Compound; Symmetry; System; Method; Remark; Result
trigonal NbCr₂Te₆; P-31m; -; HSE06; not the ground state; highest spin magnetic moment among all atomic sites 3.151 μ_B
trigonal MnCa₂I₆; P-31m; at 1 GPa; rev-vdW-DF2; -; "highest spin magnetic moment among all atomic sites 4.332 μ_B; magnetocrystalline anisotropy K per atom (K > 0 for an easy axis) -0.009 meV per atom; MAE per unit volume (positive for easy-axis anisotropy) -0.041 MJ/m³; orbital magnetic moment μ_L of the most magnetic species 0.028 μ_B"